Simulation summary

formula, symmetry, experimental value, method, result
Y2O2(O2), P-3m1, -, r2SCAN, D_calc 4.91 g/cc; E_coh 6.37 eV atom⁻¹
Hf9ZnSn2, P4/mmm, -, r2SCAN, D_calc 12.63 g/cc; energy above the convex hull of competing phases 44 meV atom⁻¹; E_coh 5.64 eV atom⁻¹; DOS at E_F 0.67 per eV per atom
niobium nitride, P-62m, "NbN (phase not stated): cohesive energy = 7.51 eV per atom; NbN (δ, cubic, B1 (rock-salt), Fm-3m): density = 8.47 g/cm³ (calculated from X-ray lattice constants)", r2SCAN, D_calc 7.75 g/cc; energy above the convex hull of competing phases -103 meV atom⁻¹; E_coh 6.95 eV atom⁻¹; DOS at E_F 0.12 per eV per atom
eta-Ti3N2, -, -, rev-vdW-DF2, D_calc 5.14 g/cc; energy above the convex hull of competing phases 25 meV atom⁻¹; DOS at E_F 0.44 per eV per atom